First-principles data

formula; system; functional; remark; shortest O–Ir bond length [angstrom]; distance from O to its farthest bonded Ir neighbor [angstrom]; substrate–adsorbate bond distance d(O–W) [angstrom]
Ir(111), with a quarter layer of O in fcc hollows (2×2); "surface O atom (bonded to 3 Ir, and to W of the adsorbate; 0.1 Å above the adsorbate-free surface's top heavy atom) beside reacted W(CO)6 (split into C4O4W (on Ir and O) and 2 × CO (on Ir)), coverage 0.98 per nm²"; r2SCAN+rVV10; other products may be lower; 2.08; 2.23; 2.26